Q: What does r2SCAN+rVV10 give for a single P adatom on Al(111) (remark: this method missed its lab check on barriers)?
A: The Ed (hopping, easiest direction) is 0.379 eV.